With hybrid DFT (HSE06), we obtain for a $\mathrm{Li_{i}}$ (q = 0) center in Al$_3$GaIn$_3$P$_7$ in Imm2 (28-atom supercell, referenced to the pure elements) (remark: doubtful: it includes the strain energy of another functional's geometry) a formation energy of 0.68 eV.

With DFT-PBEsol, we obtain for a $\mathrm{Ir_{Pb}}$ center in β-PbO in Pbcm (1 out of 16) (remark: doubtful: it includes the strain energy of another functional's geometry) a substitution energy of 3.44 eV.

Calculations on Ge$_2$ZrF$_8$ in C2/m with r2SCAN+rVV10 yield a mean spacing of the layers of 4.943 Å.

With DFT (r2SCAN), we obtain for a $\mathrm{Cu_{Mn}}$ center in Al$_2$AgMn in P4/mmm (1 out of 8) a density of states within about 0.4 eV of the Fermi level of 0.322 states/eV per atom, a spin polarisation near the Fermi level of -10.68 %, a net spin moment of the cell of 20.2 μB and a largest spin moment on one atom of 3.194 μB.

Calculations on a $\mathrm{V_{Al}}$ (q = 0) center in ordered Sc$_{0.25}$Ga$_{0.5}$Al$_{0.25}$N in Amm2 (32-atom supercell, referenced to the pure elements) with MACE-MPA-0+D3(BJ) (machine-learned potential) yield a formation energy of 8.08 eV.

Calculations on In$_2$Pd(100) surface in I4/mcm (thickness t = 13.1 Å) with hybrid DFT (HSE06) yield a density of states within about 0.2 eV of the Fermi level of 0.338 states/eV per atom.

Calculations on Al$_{12}$Sr in I4/mmm with DFT (LDA) yield a density of states within about 0.4 eV of the Fermi level of 0.428 states/eV per atom.

Calculations on In5GaSe6 in Cm with HSE06+D3 yield a theoretical band gap of 1.27 eV.

With HISS, we obtain for SnAlBaH(11$\bar{2}$0) surface in P3m1 (thickness t = 4.6 Å) a theoretical band gap of 0.85 eV.

Calculations on a $\mathrm{Pb_{Al}}$ center (next to 11 Al, 2 Cu, 1 Ir and 1 Ru) in Al$_8$Cu$_2$IrRu in C222 (1 out of 24) with DFT (r2SCAN) yield a density of states within about 0.4 eV of the Fermi level of 0.361 states/eV per atom.

Calculations on a $\mathrm{Y_{La}}$ center in CoRu$_3$La$_2$ in R$\bar{3}$m (1 out of 8) with DFT (r2SCAN) (remark: doubtful) yield a net spin moment of the cell of 3.448 μB.

Calculations on TiS(110) surface in I4$_1$md (thickness t = 11.3 Å) with r2SCAN+D3(BJ)-ATM yield an ionization energy of 3.23 eV.